{"compound": "amorphous InGaZnO4 with a low mass density of 5.24 g cm⁻³", "system": "Ga atom (bonded to 4 O; 3.61 Å from the defect) at interstitial H (charge -1; as H on metal; nearest metals In at 1.7 Å, Ga at 2.7 Å, Zn at 3.0 Å, Zn at 3.3 Å and Ga at 3.5 Å)", "method": "r2SCAN meta-GGA", "remark": "not checked against measurements; a learned potential made the glass; usually not the lowest form at this charge; without the cell's charged background, about 0.2 eV higher per unit of positive charge; with the core hole its sign may differ", "ΔEB(Ga 1s, initial state) with respect to the pristine-film Ga average [eV]": 0.07, "Ga 1s BE shift (initial state only, same atom, defective minus pristine) [eV]": 0.02}
{"compound": "amorphous In-Ga-Zn oxide (In:Ga:Zn = 1:3:2)", "system": "Ga atom (bonded to 4 O; to 6 O without the defect; 2.21 Å from the defect) at an O vacancy holding one H (charge -1; as H on metal; the missing O was bonded to 2 In, 1 Ga and 1 Zn; nearest metals In at 2.0 Å, In at 2.2 Å, Ga at 2.2 Å, Zn at 2.3 Å and Ga at 3.5 Å)", "method": "r2SCAN meta-GGA", "remark": "not checked against measurements; a learned potential made the glass; metals trap two of the electrons, and in HSE06 such forms are almost never as stable as charge +1; without the cell's charged background, about 0.2 eV higher per unit of positive charge; with the core hole its sign may differ", "ΔEB(Ga 1s, initial state) with respect to the pristine-film Ga average [eV]": 0.00, "Ga 1s BE shift (initial state only, same atom, defective minus pristine) [eV]": 0.45}